Simulation summary

Formula  System  Method  Result
the transition state of the gas-phase protolysis Ta(CH3O)5 + N2H4 → Ta(NH2NH)(CH3O)4 + CH3OH  singlet path  ωB97X-D3(BJ)  r(Ta–O) for the bond being broken 2.26 angstrom; Ta–O Mayer BO (bond being broken) 0.46; r(H–N) for the bond being broken 1.43 angstrom; H–N Mayer BO (bond being broken) 0.33; length of the developing tantalum–nitrogen bond 2.19 angstrom; Mayer bond order (MBO) of the Ta–N bond being formed 0.76
TS2 for cleavage of the Ta–O bond of the Ta2O5 model cluster TaO(OH)2-OTaO(OH)2 by HF in water  4 further explicit waters, etchant at 1 mol/L, a path on which the metal first binds the new group; at this point: 2 H transfers  B3LYP-D4/C-PCM  Ta-O bond distance (bond to the leaving group) 2.069 angstrom; imaginary frequency magnitude 538 cm-1